Calculated properties

According to r2SCAN+rVV10 on r2SCAN geometries, one impact of a neutral 50 eV Ar atom on pristine Mo(110) (75° off-normal incidence, aimed along a line 1.79 Å from one top-layer Mo atom and 1.24 Å from another, substrate temperature 0 K, at the instant of maximum force on the projectile) (remark: not checked against measurements; one trajectory, not a mean) has a potential energy relative to the slab at rest and the projectile at infinity of 2.77 eV. According to PBEsol on r2SCAN geometries, one impact of a neutral 50 eV Ar atom on β-Si₃N₄(0001) covered with NH₂ (6.0 nm⁻²) and NH (6.0 nm⁻²) (incident along the normal, on a line that passes 1.55 Å from H 0.1 Å above the top and 0.40 Å from H 0.8 Å below the top, slab at 0 K, at the moment of the greatest force on the projectile) (remark: not checked against measurements; one trajectory, not a mean) has a potential energy relative to the slab at rest and the projectile at infinity of 14.26 eV. At the PBEsol on r2SCAN geometries level, one impact of a neutral 50 eV Ne atom on clean Si(100) surface with the p(2×2) buckled-dimer reconstruction (incident perpendicular to a 0 K slab, targeted 0.1 Å from the uppermost Si atom, undeflected path passing 0.10 Å from a top Si atom and 1.82 Å from one 1.4 Å below the top, at the instant of peak force on the projectile) (remark: not checked against measurements; the pseudopotentials make the closest collision's repulsion too low; one trajectory, not a mean) shows a potential energy relative to the slab at rest and the projectile at infinity of 27.65 eV.